Simulation summary

MnFeB2 (Amm2), (010) facet, 4.3 Å slab; PBEsol; work function: 4.70 eV
BaZrPd2Sb2 (P-3m1), (11-20) facet, 9.1 Å slab; WC (remark: doubtful); work function: 3.28 eV
Ni6Zn2C (Fm-3m), (111) facet, 8.3 Å slab; r²SCAN+rVV10; work function: 5.29 eV
NiAs-type CoS (P63/mmc), (10-10) facet, 14.3 Å slab; rev-vdW-DF2; work function: 5.27 eV [measured: CoS (P63/mmc): work function = 4.21 eV (powder, UPS)]